| Formula | Space group | Case | Method | Remark | E_form [eV] |
|---|---|---|---|---|---|
| ZrRhAl5 | P4/mmm | neutral Rh vacancy, 28-atom cell, from the pure elements | OFR2 | doubtful: it includes the strain energy of another functional's geometry | 3.4 |
| Sc4SbTe4 | No. 12 | neutral Te-site vacancy (5-fold site), 27-atom cell, from the pure elements | PET-OMAD-S (machine-learned potential) | - | 3.6 |
| Sr2Pt4Si3 | No. 5 | neutral Pt-site vacancy (4-fold site), 36-atom cell, from the pure elements | HSE | doubtful: it includes the strain energy of another functional's geometry | 2.0 |
| RbFeS2O8 | No. 147 | neutral O-site vacancy (4-fold site), 36-atom cell, from the pure elements | GGA-PBEsol | not the ground state | 2.6 |
| LaRu2SiAs | I4mm | neutral Ru vacancy, 25-atom cell, from the pure elements | PET-OMAD-S (machine-learned potential) | - | 1.5 |
| Ti2Pt9Ge | No. 123 | neutral O at an interstitial site, 24-atom cell, from the pure elements | r2SCAN+D3(BJ)-ATM | - | 4.4 |
| CaH2F4 | No. 70 | neutral F-site vacancy, 28-atom cell, from the pure elements | MS0 | doubtful: it includes the strain energy of another functional's geometry | 6.1 |
| In4N3P | No. 156 | neutral In-site vacancy (site 4 of 4), 32-atom cell, from the pure elements | GGA-PBEsol | - | 4.5 |
| ordered Mg0.5Zn1.5SiO4 | No. 5 | neutral Si-site vacancy, 28-atom cell, from the pure elements | DFT-LDA | doubtful: it includes the strain energy of another functional's geometry | 15.7 |
| Ca2AgAl7 | No. 99 | neutral Ca antisite on the Al site (site 1 of 5), 40-atom cell, from the pure elements | DFT-LDA | doubtful: it includes the strain energy of another functional's geometry | 1.5 |
| ordered PbS0.4Se0.2Te0.4 | No. 12 | neutral Se antisite on the Pb site (next to 2 S, 1 Se and 3 Te), 30-atom cell, from the pure elements | r²SCAN | doubtful | 2.1 |
| ZrAu6Ag | No. 12 | neutral Au-site vacancy (next to 1 Ag, 8 Au and 3 Zr), 32-atom cell, from the pure elements | HSE | doubtful: it includes the strain energy of another functional's geometry | 1.1 |
| SnGa2O4 | Ama2 | neutral He interstitial, 42-atom cell, from the pure elements | HSE | - | 0.3 |
| CaLaAgSe3 | No. 11 | neutral Se-site vacancy (next to 1 Ag), 24-atom cell, from the pure elements | HSE | doubtful: it includes the strain energy of another functional's geometry | 3.5 |
| Mg3CdZn2Se6 | No. 8 | neutral Mg-site vacancy (site 1 of 3), 36-atom cell, from the pure elements | DFT-LDA | doubtful: it includes the strain energy of another functional's geometry | 5.2 |
| Ba2ZnAl7 | No. 115 | neutral Al self-interstitial, 40-atom cell, from the pure elements | GGA-PBEsol | doubtful | 1.3 |